crystal & space group & case & method & thermodynamic critical field at 0 K [mT] \\
\hline
tetragonal scandium monotelluride (ScTe) & P4/nmm & spin-orbit: if heavy & derived from Eliashberg theory (on r2SCAN's linear response, with PBEsol's spin-orbit correction) & 31 \\